Within PBEsol, half-Heusler CoZrSb (space group F4̄3m, No. 216) is found to have a volume per atom of 18.2 A^3/atom.
Within LDA, Al₅PAs₃Sb (space group R3m, No. 160) is found to have an a of 4.028 Å and a cell parameter along the c axis of 49.45 Å.
A neutral N-on-C antisite (NC) in W₂TiCN₂ (space group P6̄m2, No. 187) (24 atoms per supercell) was studied in r2SCAN, where its average outward relaxation of the first-neighbor shell around the defect equals 0.005 Å and its largest atomic shift in the host crystal equals 0.014 Å.
NiPdSi₂ (space group Pmc2₁, No. 26) was studied in PBEsol, where its formation energy equals -0.59 eV/atom.
Within PBE, Co₂BaAs₂(101) (space group I4/mmm, No. 139) (7.3 Å slab) (remark: doubtful: it includes the strain energy of another functional's geometry) is found to have a surface formation energy of 0.80 J/m².
ZrHfSi₂Se₂ (space group P4mm, No. 99) was studied in PBE, where its a equals 3.569 Å, its cell parameter along the c axis equals 8.945 Å, its density ρ equals 7.052 g/cm3, its avg. NN distance rNN equals 2.680 Å and its Se–neighbour distance averaged over the 5 closest atoms equals 2.905 Å.
Neutral O in an interstitial position (Oᵢ) in half-Heusler SnPtTi (space group F4̄3m, No. 216) (24-atom simulation cell, with respect to the elemental phases) was studied in SCAN (remark: doubtful: it includes the strain energy of another functional's geometry), where its formation enthalpy equals -0.50 eV.
Within GW (G0W0 from PBE), GaInSc₂O₆ (space group R3, No. 146) is found to have a calculated energy gap of 4.79 eV.
A neutral missing Sb atom (VSb) (site 3 of 3) in a sheet of ScSb₃Se₂Te₄ (20 atoms per supercell) was studied in PBE (remark: doubtful), where its workfunction equals 5.00 eV.
Within PBE, a neutral O interstitial in KMgBi (space group P4/nmm) (24-atom cell, from the pure elements) is found to have a formation enthalpy of -2.51 eV.
Within PBEsol, a neutral O vacancy (site 1 of 4) in CdZnW2O8 (space group P2) (24-atom cell) is found to have an average outward relaxation of the first-neighbor shell around the defect of -0.219 Å and a largest atomic shift in the host crystal of 0.856 Å.
Within PBEsol, Na2O (space group Fm-3m) is found to have a Hill shear modulus of 32.22 GPa, a Young's modulus E in the Hill approximation of 79.18 GPa, an elastic constant C11 of 107.4 GPa, an elastic constant C12 of 19.25 GPa, an elastic constant C44 of 26.08 GPa and a maximum phonon frequency at Γ (simulation cell) of 350.8 cm⁻¹.